Calculated properties

Crystal; Symmetry; Method; Result
Cs2PbZn2Se4; C2/m; PBEsol; volume 29.7 Å³/atom
Hf3Ti6CN2; C2/m; r2SCAN; "DOS within ~0.4 eV of E_F 0.593 states/eV per atom; maximum phonon frequency at Γ (simulation cell) 664.5 1/cm"